Simulation summary

DFT (LDA) gives Co4 Cu3 Ni3 [P3m1] a density of states N(E) averaged over approximately E_F ± 0.4 eV of 1.056 states/eV per atom, a near-E_F spin polarization of -52.27 % and a largest local spin magnetic moment μ_spin of 1.576 μ_B.
TM predicts that a neutral missing Pd atom (8-fold site) in Mg1 Pd7 Te2 [I4/mmm] (30-atom cell, μ_i = μ_i(pure element)) (remark: doubtful: it includes the strain energy of another functional's geometry) has a formation energy of 0.62 eV.
MS-PBEl gives the (1 0 0) surface of Ca1 P1 Ru1 [P4/nmm] (12.1-Å-thick slab) a workfunction of 2.82 eV.
r²SCAN+SOC gives the (1 0 0) surface of Ag1 W5 [Cmmm] (9.1-Å-thick slab) an E_surf of 2.82 J/m^2.
r²SCAN+SOC predicts that Ca2 Pd2 Zn1 [C2/m] has a density of states N(E) averaged over approximately E_F ± 0.4 eV of 0.388 states/eV per atom.
SCAN+rVV10 predicts that a neutral Ga interstitial in InGa7Se5S3 [P3m1] (48-atom cell, from the pure elements) (remark: doubtful: it includes the strain energy of another functional's geometry) has a formation energy of 2.16 eV.
DFT-HSE06 predicts that Pb substituting for Se (site 2 of 2) in SeO2 [Pmc21] (12.5% Pb) has a calculated largest gap near E_F of 2.102 eV and a calculated E_gap (HOMO-LUMO) of 2.102 eV.
DFT (LDA) gives the (0 1 0) surface of Cd2 O1 S1 [Cm] (3.9-Å-thick slab) a conduction band minimum below the vacuum level of 4.40 eV.
DFT-PBEsol predicts that the (0 1 0) surface of Hf1 Ir1 Nb2 O8 [Cmmm] (10.2-Å-thick slab) (remark: doubtful: the run may have ended in a false, metastable or unconverged electronic or spin state) has a calculated E_g of 0.00 eV.
HSE06+BSE gives the (1 1 0) surface of Ba1 Ge1 P2 [I4̄2d] (5.1-Å-thick slab) an E_b (lowest direct exciton) of 0.908 eV and a first bright exciton energy E_X of 1.231 eV.
DFT-r2SCAN predicts that Ge1 Nb2 Ti1 [Cmcm] has a crystallographic density D_x of 7.624 g/cm3, an avg. NN distance r_NN of 2.732 angstrom, a unit-cell parameter a of 6.031 angstrom, a unit-cell edge length b of 9.426 angstrom, a unit cell dimension c of 4.694 angstrom and an average distance from Ti to its 11 nearest neighbors of 2.888 angstrom.
HSE06+D3(BJ) gives Ag2 Cl6 Te1 [R3̄] a calculated lowest direct band-gap energy E_dir of 3.496 eV.
DFT-PBEsol predicts that a neutral missing Y atom (14-fold site) in Co4 Ga1 Y4 [C2/m] (27 atoms/cell) has a density of states N(E) averaged over approximately E_F ± 0.4 eV of 1.010 states/eV per atom, a near-E_F spin polarization of -8.43 %, a total magnetization of the cell of 2.415 μ_B and a largest local spin magnetic moment μ_spin of 0.576 μ_B.
optPBE-vdW predicts that the (100) surface of BaCaPt [P4/nmm] (4.7 Å film) has a calculated E_g of 0.00 eV.
TM gives Bi substituting for Si (site 2 of 2) in CaZrIr4Si4 [P4/mmm] (1 in 16) a density of states N(E) averaged over approximately E_F ± 0.4 eV of 0.305 states/eV per atom.
HISS predicts that the (112̄0) surface of Co1 La2 O6 Rh1 [R3̄] (11.2-Å-thick slab) (remark: doubtful: this k-mesh is coarse for a metal) has a conduction band minimum below the vacuum level of 4.11 eV.
DFT-PBEsol gives the (1 1 0) surface of C3 Hf4 N1 [P4/mmm] (11.4-Å-thick slab) a density of states N(E) averaged over approximately E_F ± 0.2 eV of 0.163 states/eV per atom.
PET-OMAD-S (machine-learned potential) predicts that the (1 0 1) surface of Sb2 Ti5 Zn1 [I4/mcm] (6.9-Å-thick slab) has an E_surf of 1.66 J/m^2.
DFT-PBEsol predicts that a Ge atom occupying an O lattice site in lime (CaO) (on 1 of 27 sublattice sites) has a total magnetization of the cell of 2 μ_B and a largest local spin magnetic moment μ_spin of 0.793 μ_B.
DFT-r2SCAN predicts that the (110) surface of Nb5Mo [P4/mmm] (6.9 Å film) has an avg. NN distance r_NN of 2.768 angstrom, a distance between the top and bottom atomic planes of the slab of 4.593 angstrom and a min. internuclear distance of 2.710 angstrom.
HSEsol gives the (112̄0) surface of Cd3 S2 Se3 Zn2 [R3m] (6.1-Å-thick slab) a conduction band minimum below the vacuum level of 3.76 eV.
DFT-r2SCAN gives the (1 1 0) surface of Fe5 Ni1 Pd3 Pt1 [P4mm] (3.7-Å-thick slab) a magnetic moment of 1.88 μB per atom.
DFT (LDA) predicts that a 2D sheet of Ca1 Cl2 O4 has a conduction band minimum below the vacuum level of 2.10 eV.
DFT-PBEsol gives As4 Hf2 Ni1 Pd3 Zr1 [Cm] a volume per atom of 19.0 Å³/atom.